Computed values

| Formula | Case | Functional | Remark | E(product) − E(empty glass) − E(free molecule) [eV] |
|---|---|---|---|---|
| a-Zr2Al2O7 | reaction Al-O + H2 → Al-H + H-O of one molecule with one Al-O bond, one reaction site chosen for a low transition state: 1.81 Å bond, attacked Al 5-fold coordinated by O, leaving O linked to 1 Al and 2 Zr, making angles of 101° and 125° with the bond | rev-vdW-DF2 on r²SCAN+rVV10 geometries | the same calculation in r2SCAN+rVV10 missed its lab check on reaction energies; a learned potential made the glass; other bonds change too; the search is unsure in glasses with a metal; the attacked bond doesn't fully break | 1.07 |